{"compound": "Na3LuI6", "space_group": "C2, No. 5", "method": "r²SCAN+rVV10", "density [g/cc]": 4.53, "decomposition energy (negative if stable) [meV atom⁻¹]": 12, "atomisation energy per atom [eV/atom]": 3.16}
{"compound": "WPt", "space_group": "Pmma, No. 51", "method": "GGA-PBE", "density [g/cc]": 20.24, "atomisation energy per atom [eV/atom]": 7.21, "DOS at the Fermi level [per eV per atom]": 0.71}
{"compound": "Th5Pb4", "space_group": "P63/mcm", "method": "r²SCAN", "density [g/cc]": 11.87, "decomposition energy (negative if stable) [meV atom⁻¹]": -55, "atomisation energy per atom [eV/atom]": 5.05, "DOS at the Fermi level [per eV per atom]": 0.64}
{"compound": "PdGeP", "space_group": "Pbca", "method": "r²SCAN+rVV10", "density [g/cc]": 7.06, "decomposition energy (negative if stable) [meV atom⁻¹]": 89, "atomisation energy per atom [eV/atom]": 4.32, "DOS at the Fermi level [per eV per atom]": 0.05}
{"compound": "TiAl2", "space_group": "I4_1/amd, No. 141", "method": "r²SCAN", "density [g/cc]": 3.59, "decomposition energy (negative if stable) [meV atom⁻¹]": -20, "atomisation energy per atom [eV/atom]": 4.43, "DOS at the Fermi level [per eV per atom]": 0.34, "experimental value": "density = 3.512 g/cm³ (X-ray density)"}
{"compound": "PbTaF7", "space_group": "C2/c", "method": "r²SCAN", "density [g/cc]": 5.51, "atomisation energy per atom [eV/atom]": 5.08}
{"compound": "GdNi2", "space_group": "Fd-3m", "method": "r²SCAN", "density [g/cc]": 10.00, "decomposition energy (negative if stable) [meV atom⁻¹]": -13, "atomisation energy per atom [eV/atom]": 4.78, "DOS at the Fermi level [per eV per atom]": 0.38}
{"compound": "zircon-type scandium orthophosphate", "method": "r²SCAN", "density [g/cc]": 3.69, "decomposition energy (negative if stable) [meV atom⁻¹]": -154, "atomisation energy per atom [eV/atom]": 6.29, "experimental value": "density = 3.7 g/cm³ (tetragonal)"}
{"compound": "CsLiY2O4", "space_group": "P63mc", "method": "r²SCAN", "density [g/cc]": 4.99, "atomisation energy per atom [eV/atom]": 5.71}
{"compound": "Ba3Gd2Y2O9", "space_group": "R3, No. 146", "method": "r²SCAN", "density [g/cc]": 6.28, "decomposition energy (negative if stable) [meV atom⁻¹]": 10, "atomisation energy per atom [eV/atom]": 6.42}
{"compound": "CsBr2F", "space_group": "P-6m2, No. 187", "method": "r²SCAN", "density [g/cc]": 3.20, "decomposition energy (negative if stable) [meV atom⁻¹]": 31}
{"compound": "ZrOSe", "space_group": "P4/nmm, No. 129", "method": "r²SCAN", "density [g/cc]": 5.81, "atomisation energy per atom [eV/atom]": 6.32}